Simulation summary

* amorphous HfO$_2$ surface bearing 6.7 OH groups per nm², reaction [CH3O3S]* + HfCl4 → Cl* + [CH3O3S]HfCl3* at a full inhibitor layer of methanesulfonic acid (bound by MeSO3H + OH* → CH3SO3* + H2O; 4.2 per nm²), less one molecule per cell,, 1.19 nm² cell: optB88-vdW//r²SCAN+rVV10 (remark: not checked against measurements; one patch of a glass that a learned potential made; other bonds change too; the reference layer relaxed to a lower form) transition-state energy (relative to the separated reactants) -0.44 eV, activation barrier (from the adsorbed state) 0.77 eV, reaction energy (from the separated reactants to the adsorbed products) -0.84 eV
* amorphous SiO$_2$ surface bearing 4.1 OH groups per nm², reaction O-H* + Ru(cymene)(chd) → O-Ru(chd)(cymene·H)* (Ru(cymene)(chd) = (1,3-cyclohexadiene)(p-cymene)ruthenium) at a full inhibitor layer of acetic acid (bound by AcOH + OH* → C2H3O2* + H2O; 3.4 per nm²), 1.45 nm² cell: HSE06-D3(BJ)//r²SCAN+rVV10 (remark: not checked against measurements; an unconfirmed saddle; one patch of a glass that a learned potential made; the slab has a lower form) transition-state energy (relative to the separated reactants) 2.32 eV, activation barrier (from the adsorbed state) 3.24 eV, shift of the transition-state energy by the inhibitor (inhibited less uninhibited surface, each at its best site) 1.96 eV